{"compound": "SnGe3Se4", "space_group": "Cm", "system": "+2.25% shear strain between [001] and [010]", "method": "rev-vdW-DF2", "E_strain [meV/atom]": 1.806, "shear stress [GPa]": 1.010}
{"compound": "Cu4In3Sn", "space_group": "Pmm2, no. 25", "system": "uniaxial [100] strain of -1%", "method": "PET-OMat-S (machine-learned potential)", "E_strain [meV/atom]": 0.335, "uniaxial stress (+ tensile, − compressive) [GPa]": -0.514}
{"compound": "β-Si3N4", "system": "uniaxial [1-100] strain of +2%", "method": "DFT-PBE", "E_strain [meV/atom]": 4.124, "uniaxial stress (+ tensile, − compressive) [GPa]": 6.410}
{"compound": "SnSi4C", "space_group": "P3m1, no. 156", "system": "+0.8% equibiaxial strain in (0001)", "method": "DFT-PBEsol", "E_strain [meV/atom]": 0.658, "mean in-plane normal stress in the tension-positive convention [GPa]": 0.860}
{"compound": "ordered AlP0.5As0.5", "space_group": "R3m, no. 160", "system": "-1.5% equibiaxial strain in (0001)", "method": "GFN1-xTB (tight binding)", "E_strain [meV/atom]": 4.605, "mean in-plane normal stress in the tension-positive convention [GPa]": -2.341}
{"compound": "CaCuP", "space_group": "P63/mmc, no. 194", "system": "-0.75% equibiaxial strain in (0001)", "method": "DFT-PBEsol", "E_strain [meV/atom]": 1.588, "mean in-plane normal stress in the tension-positive convention [GPa]": -1.707}
{"compound": "Sr2AgO4", "space_group": "I4/mmm, no. 139", "system": "uniaxial [100] strain of +1%", "method": "DFT-PBE", "E_strain [meV/atom]": 0.729, "uniaxial stress (+ tensile, − compressive) [GPa]": 1.728}
{"compound": "4H-SiC", "system": "uniaxial [1-100] strain of +0.8%", "method": "PBE+D3", "E_strain [meV/atom]": 1.009, "uniaxial stress (+ tensile, − compressive) [GPa]": 3.809}
{"compound": "ordered Zr0.5Ti0.5O2", "space_group": "I-4m2, no. 119", "system": "+1.5% equibiaxial strain in (001)", "method": "AM05", "E_strain [meV/atom]": 4.657, "mean in-plane normal stress in the tension-positive convention [GPa]": 3.809}
{"compound": "ordered Ta0.5Nb0.5P", "space_group": "Imm2, no. 44", "system": "uniaxial [100] strain of +0.5%", "method": "DFT-PBEsol", "E_strain [meV/atom]": 0.284, "uniaxial stress (+ tensile, − compressive) [GPa]": 1.041}
{"compound": "Rb2Ni3S4", "space_group": "Fmmm, no. 69", "system": "uniaxial [010] strain of -2.25%", "method": "vdW-DF-cx", "E_strain [meV/atom]": 2.241, "uniaxial stress (+ tensile, − compressive) [GPa]": -1.558}
{"compound": "IrPtNi6Si8", "space_group": "Pm", "system": "+2.4% biaxial strain in the (001) plane", "method": "PET-OMat-S (machine-learned potential)", "E_strain [meV/atom]": 11.04, "mean in-plane normal stress in the tension-positive convention [GPa]": 5.528}